## rhombohedral Ta3Zr2C3Si2 (space group R3m), using the Ta3Ti2C3Si2 cell parameters
DFT-PBE results
DOS near EF (about ±0.2 eV): 0.501 states/eV per atom

## cubic TiNi2Al (space group Fm-3m)
DFT-PBEsol results
DOS near EF (about ±0.2 eV): 0.855 states/eV per atom
average vF: 3.083 10⁵ m/s
G_VRH: 71.22 GPa
Hill Young's modulus EH: 188.9 GPa
elastic modulus C11: 233.5 GPa
elastic modulus C12: 154.6 GPa
experiment: TiNi2Al (phase not stated): Young's modulus = 262.3 GPa (reaction phase in brazed joint, nanoindentation)

## monoclinic Sn2GeSiO8 (space group C2/m)
rigid-ion Morse (force field) results
K0: 253 GPa

## trigonal ordered Ge0.125Si0.875C (space group P3m1), uniaxial [0001] strain of -1.5%
DFT-PBE results
computed direct band gap: 3.265 eV

## tetragonal TiNbCuAl5 (space group P4/mmm), -1% isotropic strain within the (001) plane
DFT-r2SCAN results
DOS near EF (about ±0.2 eV): 0.632 states/eV per atom
elastic strain energy: 2.793 meV/atom
average in-plane stress (σxx + σyy)/2 (tensile > 0): -3.026 GPa

## hexagonal dicalcium germanide (space group P63/mmc), pressurized to 8 GPa
TPSS results
DOS near EF (about ±0.2 eV): 0.074 states/eV per atom

## Al4As3Sb (space group Cm)
PET-OMAD-S (machine-learned potential) results
K0: 62 GPa

## CdZn2Te3 (space group P3m1), +2% uniaxial strain along [1-100], other dimensions held
HSE06@PBE results
computed energy gap: 1.37 eV

## Al2AsP (space group P-4m2), -1.5% uniaxial strain along [110], other dimensions held
GFN1-xTB (tight binding) results
elastic strain energy: 1.490 meV/atom
applied uniaxial stress (σ > 0 for tension): -1.499 GPa

## monoclinic Mn4CrB3O10 (space group Cm)
PBE+U results
computed band gap on the k-point mesh, which may exceed the true gap (0 if below 0.1 eV): 1.85 eV

## orthorhombic Al3PN2 (space group Cmc21)
PW91 results
conduction-band effective mass: 0.38 mₑ

## rhombohedral PbBi2TiO6 (space group R32), pressurized to 6 GPa
SevenNet-0 (machine-learned potential) results
atomic volume: 15.4 Å³ per atom